## rhombohedral LiGa$_6$Si(11$\bar{2}$0) surface in R$\bar{3}$m, #166
DFT (r2SCAN) results
WF: 4.34 eV

## rhombohedral Hf$_2$Zr$_2$CN$_3$(01$\bar{1}$5) surface in R$\bar{3}$m, #166
DFT (r2SCAN) results
WF: 3.08 eV